Simulation summary

According to r²SCAN, InTaSe₂ (P6̄m2) has a R at λ = 450 nm of 37 %, a R at λ = 550 nm of 41 %, a R at λ = 633 nm of 32 % and a R at λ = 650 nm of 32 %.
According to r²SCAN, Hf₂CuB₂ (Cmmm) has a R at λ = 450 nm of 37 %, a R at λ = 550 nm of 39 %, a R at λ = 633 nm of 42 % and a R at λ = 650 nm of 43 %.